When Mg3Zn2In(110) [P4/mmm, tetragonal] (9.2 Å thick layer) is calculated with HISS, the vacuum work function is 3.81 eV.